When zinc-site indium (In_Zn) in ZnO (q = +1, defect density 1×10²⁰ cm⁻³, RTA at 300 K, without phonon-carrier scattering) is calculated with r2SCAN + T-matrix and Boltzmann transport (remark: this method missed its lab check on dopants that give free carriers; the defect's scattering is probably a little low), the ν at 50% cumulative κ_L is 2.0 THz and the phonon MFP at 50% thermal conductivity accumulation is 89 nm. When a Zn atom (bonded to 4 O; 2.39 Å from the defect) at interstitial H (charge +1; as a hydroxyl; nearest metals Zn at 2.4 Å, Zn at 2.4 Å, In at 2.5 Å, Zn at 2.8 Å and In at 2.9 Å) in amorphous In-Ga-Zn oxide (In:Ga:Zn = 5:1:6) is calculated with r2SCAN (remark: not checked against measurements; a learned potential made the glass; without the cell's charged background, about 0.2 eV higher per unit of positive charge; with the core hole its sign may differ), the initial-state Zn 1s core-level shift (CLS) from the mean Zn binding energy in the defect-free film is -0.13 eV and the defect-induced initial-state shift in the Zn 1s binding energy of the same atom is -0.02 eV.